DFT results

Within r²SCAN, Mg4Ti2Ta3N9 (No. 164) is found to have a width of the hyperbolic range of photon energy of 0.55 eV, a chroma C* of 15, a lightness L* of 48, a redness a* of 13, a yellowness b* of -7 and a least plasma energy over polarisations of 1.89 eV.
Within r²SCAN, Sr6NiIn2 (No. 189) is found to have a width of the hyperbolic range of photon energy of 0.00 eV, a chroma C* of 7, a lightness L* of 80, a redness a* of -3, a yellowness b* of 7 and a least plasma energy over polarisations of 1.45 eV.
Ta2Zn3Al14Si (No. 123) was studied in r²SCAN, where its width of the hyperbolic range of photon energy equals 0.00 eV, its chroma C* equals 2, its lightness L* equals 91, its redness a* equals 0.00, its yellowness b* equals 2 and its least plasma energy over polarisations equals 4.02 eV.
Within r²SCAN, TiW5Re2 (R-3m) is found to have a width of the hyperbolic range of photon energy of 0.00 eV, a chroma C* of 2, a lightness L* of 77, a redness a* of 2, a yellowness b* of 0.0 and a least plasma energy over polarisations of 5.23 eV.
Within r²SCAN, La2Sc3S6 (No. 12) is found to have a width of the hyperbolic range of photon energy of 0.00 eV, a chroma C* of 9, a lightness L* of 38, a redness a* of 8, a yellowness b* of -4 and a least plasma energy over polarisations of 3.60 eV.
Within r²SCAN, MgTi4O3 (No. 166) is found to have a width of the hyperbolic range of photon energy of 0.15 eV, a chroma C* of 8, a lightness L* of 73, a redness a* of 0.00, a yellowness b* of 8 and a least plasma energy over polarisations of 0.56 eV.
Within r²SCAN, Li3Zr3Se4S2 (No. 70) is found to have a width of the hyperbolic range of photon energy of 0.78 eV, a chroma C* of 4, a lightness L* of 52, a redness a* of 3, a yellowness b* of -3 and a least plasma energy over polarisations of 1.80 eV.
WC-type MoC was studied in r²SCAN, where its width of the hyperbolic range of photon energy equals 0.02 eV, its chroma C* equals 5, its lightness L* equals 76, its redness a* equals 1, its yellowness b* equals -5 and its least plasma energy over polarisations equals 3.76 eV.